Calculated properties

AlB2As3 in I-4m2 / GGA-PBEsol / V/N: 16 Å³/atom
Al₄Ga₂Sb₅As in #146 / DFT-LDA / V/N: 27 Å³/atom
ScIrCoAl in #216 / r²SCAN / V/N: 14 Å³/atom
NbMo₂AlC₂ in #194 / DFT-LDA (remark: doubtful: it includes the strain energy of another functional's geometry) / E_form: -0.4 eV/atom
Zr₃In₃Al₂ in #189 / SevenNet-l3i5 (machine-learned potential) (remark: doubtful: it relaxed to a cell whose proportions differ from the given one's by over 8%) / Hill shear modulus: 32.60 GPa / modulus of elasticity (Hill average): 87.30 GPa / C11: 141.2 GPa / C12: 60.80 GPa / C13: 81.21 GPa / C33: 95.18 GPa
Cd₃HgSb₄As₃P in #160 / HSE / electronic DOS in a window of about ±0.4 eV centered on the Fermi energy: 0.341 states/eV per atom / mixing energy relative to Cd₃HgSb₄As₄ and Cd₃HgSb₄P₄ in the R3m structure: 3.571 meV/atom
CuPF₆ in #225 / optB88-vdW / computed direct band gap: 0.799 eV
Mn2Ge in P63/mmc, +3% shear strain between [0001] and [11-20] / GGA-PBEsol (remark: without LO-TO splitting) / ω_max(Γ): 306 cm^-1